Formula; Symmetry; Functional; Result
CaMgSF₂; #99; DFT (r2SCAN); CBM effective mass 0.45 mₑ
ordered Cd₀.₆Zn₀.₄S₀.₂Te₀.₈; #8; DFT (r2SCAN); hole effective mass m_h* harmonically averaged over directions 0.243 mₑ